Calculated properties

r2SCAN with HSE06 band edges gives a Rh$_{\mathrm{Al}}$ center in YAG (Y$_3$Al$_5$O$_{12}$) (lattice site of multiplicity 16 and Wyckoff letter a, bonded to 6 O, bond lengths averaging 1.92 Å) a zero-phonon transition energy for electron capture by the q = +1 defect of 4.16 eV, a lattice relaxation energy for electron capture by the +1 charge state of 0.84 eV, an average phonon energy ⟨ħω⟩ for electron trapping at a defect of charge +1 of 80 meV, a Huang–Rhys factor (lower bound) for electron capture in the +1 charge state of 10.4, a configuration-coordinate crossing-point barrier for electron capture by the +1 charge state of 3.32 eV and an emission FWHM at 300 K for electron capture in charge state +1 of 0.64 eV. G0W0 from r2SCAN + r2SCAN relaxation energies gives an Ag$_{\mathrm{Ti}}$ center in tetragonal perovskite BaTiO$_3$ (remark: the perfect host is probably unstable at 0 K; less sure for a partly filled d or f shell; a charge may not be stable; the host's gap is unsure; not converged with the cell's size; not checked against measurements) a charge-state transition level (+/0) referenced to the VBM of 0.44 eV and a charge-state transition level (0/−) referenced to the VBM of 0.43 eV. r2SCAN+rVV10 predicts that the etch step (*O)3Si(OH) + HF(g) + HF(g) → (*O)2SiF(OH) + *OH + HF(g) (HF breaking the Si-O back bond, with a second HF as the proton's relay) on a-SiO$_2$ slab with a trimethylsilyloxy surface density of 2.1/nm² and a surface OH density of 2.1/nm² (at the silicon atom originally bound to oxygen at 1.60, 1.61, 1.62 and 1.65 Å, with the 1.60 Å bond being cleaved, 1.45 nm² slab model) (remark: one patch of a glass that a learned potential made; one site of one small amorphous model) has a bond length d_Si–F in the product for the bond formed in the reaction of 1.59 angstrom and a bond length d_O–H in the product for the bond formed in the reaction of 0.96 angstrom. r2SCAN ΔSCF gives an In atom (with a share of the trapped electrons; neighbours O at 2.15, 2.17 and 2.23 Å; nearest metal In at 2.86 Å; 3.82 Å from the defect) at interstitial H (charge -1; as a hydroxyl; nearest metals Ga at 2.5 Å, Ga at 2.6 Å, Ga at 2.8 Å, Ga at 3.0 Å and Ga at 3.2 Å) in amorphous ternary oxide containing indium and gallium in a mole ratio of 1 to 5 (remark: not checked against measurements; a learned potential made the glass; metals trap two of the electrons, and in HSE06 such forms are almost never as stable as charge +1; includes a lasting rearrangement of the glass; without the cell's charged background, about 0.2 eV higher per unit of positive charge) a ΔBE(In 3d) relative to the In mean in the defect-free film of -0.56 eV. r²SCAN predicts that Ag at the coincidence interface of Rh(111) with Si-terminated 3C-SiC(111) (one solute atom per 0.75 nm², matched at 4:3 surface cells, rotated by 30°, SiC strained by 0.7% and 0.7%) (remark: not checked against measurements; an idealized interface, with no sites tried inside the SiC; the conductor would break within itself first) has a ΔE$_{seg}$ (free surface) for a solute moving from a bulk Rh substitutional site onto the Rh fracture surface, negative if bound of -1.09 eV. harmonic transition-state theory on optB88-vdW//rev-vdW-DF2 predicts that *RuOF4 → *RuF4 + *O on NH*-precovered Ru(0001), 7.9 NH* nm⁻² (1.02 nm² cell) (remark: the same calculation in rev-vdW-DF2 missed its lab check on clean surfaces' barriers; the layer rearranges into a higher form than its reference, and a lower one may exist; may be too fast, as any rise to the separated fragments isn't counted) has a lg(k$_{fwd}$/s⁻¹) at 200 °C of 7.0, a lg(k$_{fwd}$/s⁻¹) at 300 °C of 8.1, a lg(k$_{fwd}$/s⁻¹) at 400 °C of 9.0 and a log10 of the reactive sticking coefficient at 300 °C, neglecting site blocking by the layer of 0.0. rev-vdW-DF2 predicts that the band of the antisymmetric Hf-O stretch of O bonded to Hf and Si (mixed with the Si-O stretch of O bonded to Hf and Si; one mode per cell) at the reacting site after the step O-H* + O-HfCl3* → (O)2HfCl2* + HCl (earlier: HfCl4 binds at O-H and loses Cl as HCl) on Si(100)-2×1 saturated with one OH and one H per dimer (OH groups aligned on one side of the row) (in-plane cell area of 1.2 nm²) (remark: the product may have lower forms) has a ν̃_harm of 517 1/cm. r2SCAN+rVV10//rev-vdW-DF2 gives AlI$_3$ adsorbed on Al/Ni-terminated NiAl(110) precovered with 3.0 Me-amd per nm² (1.64 nm² cell, Me-amd: N,N'-dimethylacetamidinate) (remark: the same calculation in rev-vdW-DF2 missed its lab check on clean surfaces; a pose with a barely broken bond is lower; an adsorbed state may be short-lived; it may split as it lands) an E$_{ads}$ (negative if bound) of -0.60 eV.